DFT results

According to HSE06 on r²SCAN geometries, an O atom (bonded to 3 In and 1 Zn; 2.61 Å from the defect) at an O vacancy (charge 0; the missing O was bonded to 3 In and 1 Ga; nearest metals Ga at 1.4 Å, In at 1.9 Å, In at 2.2 Å, In at 2.6 Å and Ga at 3.4 Å) in non-crystalline InGaZnO4 (remark: such values missed their lab check; a learned potential made the glass) has a quadrupole coupling C_Q of ¹⁷O of 1.79 MHz.